Calculated properties

transition-state theory on rev-vdW-DF2//r²SCAN+rVV10 (no better than guessing on published processes) gives the initial uptake of (ethylcyclopentadienyl)(pyrrolyl)ruthenium after the inhibitor bis(dimethylamino)dimethylsilane (100 Pa; a full layer wherever it stays) on pristine Ru(0001) against a methylated amorphous SiO<sub>2</sub> model of SiOCH bearing 2.8 Si-CH<sub>3</sub> and 1.4 OH groups per nm² (precursor at 10 Pa) (remark: this method missed its lab check on sticking probabilities; first steps on ideal surfaces, not a film's selectivity; one patch of a glass that a learned potential made; the slab may have a lower form; this approach missed its lab check on selectivity; uptake on Ru(0001) may be too high; uptake on SiOCH is rough) a base-10 logarithm of the uptake rate on Ru(0001) relative to SiOCH at 150 °C of 2.8, a base-10 logarithm of the uptake rate on Ru(0001) relative to SiOCH at 250 °C of 1.3 and a base-10 logarithm of the uptake rate on Ru(0001) relative to SiOCH at 350 °C of 0.6.